Computed values

BaCaGeO₄ [P2₁/m]
functional: r²SCAN
energy above hull: 64 meV/atom
cohesive energy: 5.47 eV/atom
density: 4.63 g/cm³

EuGe₂K₃O₇ [P6₃/mmc]
functional: r²SCAN
energy above hull: 0.0 meV/atom
cohesive energy: 4.68 eV/atom
density: 3.78 g/cm³

Li2Sc2TiS6 [C2/m]
functional: r²SCAN
energy above hull: 24 meV/atom
cohesive energy: 4.91 eV/atom
density: 2.75 g/cm³

BrCa₅Sn₃ [C2/m]
functional: r²SCAN
energy above hull: 5 meV/atom
cohesive energy: 3.41 eV/atom
density: 3.94 g/cm³
formation energy with spin-orbit coupling: -1.014 eV/atom